Computed values

At the DFT-PBEsol level, a Ta adatom on Cu(110) (remark: the same calculation in r2SCAN+rVV10 missed its lab check on barriers; the adatom is metastable, as it's lower once it enters or rearranges the surface) shows an E_a for hopping along the fast-diffusion direction of 0.066 eV, a second-lowest directional hopping barrier for surface diffusion of 2.414 eV and an E_a for exchange with a surface atom of 0.066 eV.
At the r2SCAN+rVV10 level, a single Ru adatom on one pseudomorphic layer of Mo grown on W(110) (remark: not checked against measurements; the added element's arrangement is assumed) shows an E_a for hopping along the fast-diffusion direction of 0.741 eV.
At the DFT-PBEsol level, a single Rh adatom on Mo(110) (remark: the same calculation in r2SCAN+rVV10 missed its lab check on barriers) shows an E_a for hopping along the fast-diffusion direction of 0.668 eV.
At the RPBE level, a single W adatom on one pseudomorphic layer of Au grown on Ru(0001) (remark: not checked against measurements; a lower route may have been missed; a lower site may have been missed; the adatom is metastable, as it's lower once it enters or rearranges the surface; functionals disagree on its spin; the added element's arrangement is assumed) shows an E_a for hopping along the fast-diffusion direction of 0.473 eV.